Calculated properties

Calculations on the reaction [C6H5N]H* + Ru(EtCp)2 → [C6H5N]Ru(EtCp)* + EtCpH (Ru(EtCp)2 = bis(ethylcyclopentadienyl)ruthenium) at a full inhibitor layer of aniline (bound by aniline + OH* → C6H6N* + H2O; 2.7 per nm²), less one molecule per cell, on a-MoO₃ with 4.1 OH/nm² (Mo native oxide model) (1.46 nm² cell) with optB88-vdW//r2SCAN+rVV10 (remark: not checked against measurements; one patch of a glass that a learned potential made) yield a TS energy relative to separated reactants of 1.05 eV, a ΔE‡ (from the adsorbed state) of 2.30 eV and a reaction energy before product desorption, relative to the separated reactants of 0.06 eV. With optB88-vdW//r2SCAN+rVV10, we obtain for the reaction C6H9* + H2O → BuCCH + OH* at a full inhibitor layer of 1-hexyne (bound by BuCCH → C6H9* + ½ H2; 6.1 per nm²) on bare Cu(111) (1.48 nm² cell) (remark: r2SCAN+rVV10 missed its lab check on layers' densities and losses) a TS energy relative to separated reactants of 0.80 eV and a reaction energy before product desorption, relative to the separated reactants of 0.23 eV. Calculations on the reaction CoCp2 → C10H9Co* + H* (by C-H scission; CoCp2 = bis(cyclopentadienyl)cobalt) at a full inhibitor layer of acetic acid (bound by AcOH → C2H3O2* + ½ H2; 7.6 per nm²), less one molecule per cell, on bare Ru(0001) surface (1.57 nm² cell) with optB88-vdW//r2SCAN+rVV10 (remark: not checked against measurements) yield a TS energy relative to separated reactants of 1.67 eV, a ΔE‡ (from the adsorbed state) of 2.22 eV, a ΔETS, inhibited minus uninhibited surface, each at its best site of 2.95 eV and a reaction energy before product desorption, relative to the separated reactants of 1.55 eV. With optB88-vdW//r2SCAN+rVV10, we obtain for the reaction [C6H5FN]* + MoCl5 → Cl* + [C6H5FN]MoCl4 at a full inhibitor layer of FC6H4NH2 (bound by FC6H4NH2 + OH* → C6H5NF* + H2O; 3.6 per nm²) on a-Al₂O₃ (7.2 OH/nm²) (1.11 nm² cell) (remark: not checked against measurements; from a constrained structure, not a true saddle; one patch of a glass that a learned potential made; the constraint may raise the top; the slab has a lower form) a TS energy relative to separated reactants of 0.49 eV. With optB88-vdW//r2SCAN+rVV10, we obtain for the reaction MoO2Br2 → MoO2Br* + Br* at a full inhibitor layer of butanethiol (bound by BuSH → C4H9S* + ½ H2; 5.9 per nm²) on bare Mo(110) (1.54 nm² cell) (remark: not checked against measurements; the inhibitors move aside, over an unknown barrier; the top may be a constrained point on the way into the layer) a TS energy relative to separated reactants of 1.28 eV. Calculations on the reaction [C6H6N]* + MoO2Cl2 → Cl* + [C6H6N]MoO2Cl at a full inhibitor layer of aniline (bound by aniline + OH* → C6H6N* + H2O; 3.6 per nm²), less one molecule per cell, on (0001) surface of wurtzite CoO bearing 5.7 bridging OH groups per square nanometre, representing cobalt native oxide (1.40 nm² cell) with optB88-vdW//r2SCAN+rVV10 (remark: not checked against measurements; an unconfirmed saddle; this method nearly closes the oxide's gap) yield a TS energy relative to separated reactants of -1.69 eV and a ΔE‡ (from the adsorbed state) of 0.50 eV. Calculations on the reaction Hf(OiPr)4 → C12H27HfO4* + H* (by C-H scission; Hf(OiPr)4 = tetraisopropoxohafnium) at a full inhibitor layer of aniline (bound by aniline → C6H6N* + ½ H2; 2.7 per nm²) on bare W(110) surface (1.48 nm² cell) with rev-vdW-DF2//r2SCAN+rVV10 (remark: not checked against measurements) yield a TS energy relative to separated reactants of 0.26 eV, a ΔE‡ (from the adsorbed state) of 1.43 eV, a ΔETS, inhibited minus uninhibited surface, each at its best site of 3.03 eV and a reaction energy before product desorption, relative to the separated reactants of -0.62 eV. With optB88-vdW//r2SCAN+rVV10, we obtain for the reaction [C2H4S2]H* + Ru(EtCp)2 → [C2H4S2]Ru(EtCp)* + EtCpH (Ru(EtCp)2 = bis(ethylcyclopentadienyl)ruthenium) at a full inhibitor layer of 1,2-ethanedithiol (bound by ethanedithiol + NH2* → C2H5S2* + NH3; 3.4 per nm²), less one molecule per cell, on amorphous Si3N4 with 4.3 NH2 and 4.3 NH per nm² (1.16 nm² cell) (remark: not checked against measurements; a lower path may exist; its edge-sharing tetrahedra may be unusually reactive; one patch of a glass that a learned potential made; the reference layer relaxed to a lower form; the slab has a lower form) a TS energy relative to separated reactants of 0.53 eV and a ΔE‡ (from the adsorbed state) of 1.64 eV.